With PET-OMAD-S (machine-learned potential), we obtain for HfZrVN2 (space group R3m) a V/N of 12.4 Å³ per atom. Calculations on AgGaTe2 (space group R-3m) (on the lattice of InGaTe2) with HSE06 yield a D(E) averaged from about 0.2 eV below to about 0.2 eV above E<sub>F</sub> of 0.464 states/eV per atom and a Fermi velocity averaged over the Fermi surface of 5.502 10⁵ m/s. Calculations on MnCo<sub>5</sub> (space group P-62m, No. 189) with PBEsol (remark: doubtful) yield a V/N of 10.2 Å³ per atom. Calculations on Hf<sub>3</sub>VN (space group Pm-3m, No. 221) with SevenNet-0 (machine-learned potential) yield a minimum optical phonon frequency ω<sub>min</sub> at the Γ point (imaginary modes negative) of 77.18 cm-1. Calculations on CaAu2InS4 (space group I-42m) with PBEsol yield a D(E) averaged from about 0.2 eV below to about 0.2 eV above E<sub>F</sub> of 0.147 states/eV per atom. With mBJ, we obtain for As2S2Se (space group R-3m) a hole conductivity effective mass (directional harmonic mean) of 0.628 m0. With MACE-MPA-0 (machine-learned potential), we obtain for Co<sub>3</sub>RhFe<sub>2</sub>Ga<sub>2</sub> (space group Fmmm, No. 69) a V/N of 12.5 Å³ per atom. With LAK, we obtain for iron distannide (FeSn<sub>2</sub>) (space group P4/mmm, No. 123) a net magnetic moment μ of 0.72 Bohr magnetons per atom.